Simulation summary

orthorhombic Ca1 Cs2 O4 Si1 (Pca2₁); r2SCAN; density 4.24 g/cm^3; energy relative to competing phases 40 meV per atom; cohesive energy (E_coh) 5.11 eV atom⁻¹
AlCl3 (C2/m); rev-vdW-DF2; density 2.49 g/cm^3; vs measured: density 2.4 g/cm³ (298 K)